an antipolar Pbca HfO2 (211) slab in vacuum (5 cation layers) (indexed with a = 10.0 Å, b = 5.2 Å, c = 5.0 Å, coverage of 3 HF per 89 Å² on each surface) was studied in r2SCAN+rVV10 (remark: not checked against measurements; sensitive to the arrangement of H; the k-mesh can miss a band edge), where its electron affinity from the bulk CBM, averaged over both surfaces equals 3.18 eV.
Within HSE06 on r2SCAN+rVV10 geometries, an isolated slab with 6 metal-atom layers built from bulk ferroelectric Pca21 Hf0.5Zr0.5O2 in the (001) orientation (polar axis: c, cation order: alternating Hf/Zr planes, H2O uptake per face: 1 per 26 Å² cell, face labels: by as-cut polarization) (remark: not checked against measurements; the film left that phase as it relaxed, and what it became depends on the search; sensitive to the arrangement of H; the k-mesh can miss a band edge) is found to have an EA (positive polar face) of 1.81 eV and an electron affinity χ of the negatively poled surface of 2.23 eV.